DFT results

The (100) surface of CsH2I (Pmmn) (10.8 Å film) was studied in r2SCAN, where its surface energy γ equals 0.13 J/m². The (100) surface plane of UVC2 (Pnma) (8.3 Å film) was studied in CHGNet 0.3.0 (machine-learned potential), where its surface energy γ equals 2.39 J/m². Within LDA, the (110) surface plane of Sn3Te (P4/mmm) (9.2 Å film) (remark: doubtful: it includes the strain energy of another functional's geometry) is found to have a surface energy γ of 0.42 J/m². The (100) surface plane of Sr2Ir2Si (C2/c) (9.6 Å film) was studied in LDA (remark: doubtful: it includes the strain energy of another functional's geometry), where its surface energy γ equals 1.19 J/m². The (001) surface plane of Sc2Ti2CBi2 (I4/mmm) (22.3 Å film) was studied in PET-MAD-S 1.6 (machine-learned potential), where its surface energy γ equals 0.49 J/m². The (10-10) surface plane of americium(III) chloride (AmCl3) (P63/m) (12.7 Å film) was studied in PBEsol, where its surface energy γ equals 0.14 J/m². Within HSE12, the (110) surface plane of D03 Ta3W (4.6 Å film) (remark: doubtful: it includes the strain energy of another functional's geometry) is found to have a surface energy γ of 2.97 J/m². The (101) surface of Hf5Fe4Pd (P4/mmm) (12.1 Å film) was studied in PBEsol, where its surface energy γ equals 2.75 J/m². The (101) surface plane of body-centered tetragonal tin (I4/mmm) (15.4 Å film) was studied in LDA (remark: doubtful: it includes the strain energy of another functional's geometry), where its surface energy γ equals 0.50 J/m². Measurements on Sn (phase not stated) find a mean surface energy of 0.685 J/m² (at high temperature, zero creep). Within r2SCAN+SOC, the (10-10) surface plane of PdRhSe3 (R-3) (7.3 Å film) (remark: doubtful: it includes the strain energy of another functional's geometry) is found to have a surface energy γ of 0.73 J/m². The (100) surface plane of MgCe2Cu2 (P4/mbm) (3.9 Å film) was studied in LDA (VWN) (remark: doubtful: it includes the strain energy of another functional's geometry), where its surface energy γ equals 1.40 J/m². Within HSE12s, the (001) surface plane of TaVSi (Pnma) (15.7 Å film) (remark: doubtful: it includes the strain energy of another functional's geometry) is found to have a surface energy γ of 3.25 J/m². The (100) surface of MgTiIrPt (I-4m2) (6.2 Å film) was studied in PBEsol, where its surface energy γ equals 2.14 J/m². The (001) surface plane of AuAl8 (I4/mmm) (6.0 Å film) was studied in SevenNet-l3i5 (machine-learned potential), where its surface energy γ equals 0.71 J/m². Within SevenNet-l3i5 (machine-learned potential), the (10-10) surface plane of AuBi2Sb (R-3m) (11.2 Å film) is found to have a surface energy γ of 0.36 J/m². The (101) surface of Hf2PdCu2 (P4/mbm) (12.3 Å film) was studied in r2SCAN+SOC (remark: doubtful: it includes the strain energy of another functional's geometry), where its surface energy γ equals 2.00 J/m².